An O atom (of a hydroxyl; neighbours In at 2.12 Å (which has 6 O), In at 2.13 Å (6 O); H at 0.963 Å; 0.96 Å from the defect) at interstitial H (charge +1; as a hydroxyl; nearest metals In at 2.6 Å, In at 2.7 Å, Ga at 3.0 Å, Ga at 3.0 Å and Zn at 3.4 Å) in InGaZnO4 in the amorphous phase was studied in r²SCAN with half a core hole (remark: such values missed their lab check; a learned potential made the glass), where its O K-edge onset energy relative to that of the same atom in the defect-free cell equals 1.88 eV and its O K-edge XAS spectral centroid relative to that of the same atom in the absence of the defect equals 1.47 eV.